Calculated properties

La3SbO7 [No. 63] | HSE06 | theoretical lowest direct bandgap 5.01 eV
DyCu3Ga2 [No. 191] | r2SCAN (remark: 4f moments left out) | magnetic moment 0.0 μB/atom
Hf4ZrMnSb2 [No. 140] | r2SCAN | shear modulus μ 61 GPa | E 157 GPa
Er4Zr3O12 [No. 2], substitutional Sn impurity at the Er site | the study of a defect in HSE06 (with r2SCAN's lattice and size correction) (remark: 4f levels left out) | HSE06 defect acceptor level above the VBM 3.86 eV | depth of the deepest CTL from the closest band edge (HSE06 hybrid functional) 2.02 eV | HSE06 donor transition level of the dopant below the conduction-band minimum 2.02 eV
CdSnGeAsP [P1] | r2SCAN+rVV10 | compression modulus 62 GPa
ScWO4 [No. 13] | r2SCAN+U | magnetic moment 0.0 μB/atom
Ca5LaGeSbN2 [Pmmm] | r2SCAN | magnetic moment 0.0 μB/atom
CuGa2AsTe2 [I-4m2] | HSE06 with spin-orbit coupling where it matters, at 300 K | density of states effective mass of holes calculated with the HSE06 hybrid functional 0.28 m_0
Li24CrNb7O28 [P1] | r2SCAN | shear modulus μ 60 GPa | E 151 GPa
Sc6Ni24Ge12B [No. 10], without spin polarization | r2SCAN | density 7.53 g/cm³ | atomisation energy per atom 4.85 eV/atom | density of states at the Fermi level 0.686 per eV per atom
Sc3Ni2 [No. 127] | r2SCAN | magnetic moment 0.0 μB/atom
PdIn3 [No. 63], (110) face | r2SCAN | work function φ 4.1 eV
BaGd2NiO5 [No. 71] | r2SCAN | magnetic moment 0.0 μB/atom
Al4C2SeS [I-4], Be on Al's site | r2SCAN, against HSE06's band edges | acceptor level above the VBM 0.62 eV | energy separation between the deepest defect level and the nearest band edge 0.62 eV
Mg2HgTe3 [No. 9], (010) face | r2SCAN+rVV10 | χ (semilocal DFT) 4.15 eV | ionization potential (semilocal DFT) 5.87 eV
Ti6ZnSb [Pm-3] | r2SCAN | volume 17 Å^3/atom
Zr5Pb3Si [No. 193] | r2SCAN | density 9.26 g/cm³ | decomposition energy (negative if stable) -43 meV atom⁻¹ | atomisation energy per atom 5.19 eV/atom | density of states at the Fermi level 0.58 per eV per atom
La2SnTe [No. 141], (100) face | r2SCAN | r2SCAN E_ads(H2, molecular) -0.15 eV
HoTaN2 [Pnma] | r2SCAN | shear modulus μ 158 GPa | E 389 GPa
Tl2PbBe2F8 [No. 166] | HSE06 | theoretical lowest direct bandgap 5.90 eV
LiCuGa2Te4 [No. 82], neutral vacant Cu site | r2SCAN+rVV10 | vacancy-induced Δμ_tot 0.00 μB
Na4ThMo4O16 [No. 88] | r2SCAN | formation energy from the elements -2.5 eV/atom
Sc2Se2S [C2/m], temperature: 300 | PET-OMAD, anharmonic (SCPH), on a structure that the potential relaxed and DFT didn't | lowest static phonon frequency in the supercell at 300 K (SCPH, machine-learned potential) 46 cm-1 | static-limit frequency of the lowest-lying mode that doubles the unit cell, from SCPH at 300 K with a machine-learned force field 51 cm-1 | static frequency of the lowest Γ-point optical phonon, if polar, at 300 K from SCPH with a machine-learned potential 95 cm-1 | SCPH anharmonicity parameter σ at T = 300 K with quantum nuclear motion, using a machine-learning interatomic potential 0.26 | vibrational contribution to the free energy at 300 K by SCPH with a machine-learned force field (MLFF) -14.4 meV atom⁻¹ | onset temperature of phonon stability (SCPH, ML potential) 0.0 K
ReB3 [No. 187] | r2SCAN | volume 8 Å^3/atom